DFT results

[PBEsol on HSE06 geometries] GaAs, H–vacancy complex (Hᵢ–V(As)), charge +1, spin 1/2, about Cs symmetry, nucleus: As with 4 Ga at 2.44 to 2.46 Å, 2.46 Å from the atom with the most spin (remark: this charge is never the stable one): ⁷⁵As nuclear quadrupole coupling constant = 23.9 MHz, Voronoi spin population of the atom = 0.063 electrons
[DD-PBE0 on HSE06 geometries] low quartz (SiO₂), H–As complex (Hᵢ–As(Si)), charge -1, spin 1/2, about C1 symmetry, nucleus: As with 3 O at 1.87 to 1.98 Å, part of the defect and with the most spin (remark: this charge is never the stable one): ⁷⁵As nuclear quadrupole coupling constant = -283 MHz, Voronoi spin population of the atom = 0.690 electrons